Calculated properties

formula  symmetry  system  functional  result
Ag₃InAl₂Se₆  I4̄  -  PET-MAD-S 1.6+D3(BJ) (machine-learned potential)  enthalpy of formation -0.65 eV per atom
Sc2Cu2In  P4/mbm  (100) surface, 10.7 Å film  HSE06 hybrid DFT  calculated band gap Eg 0.00 eV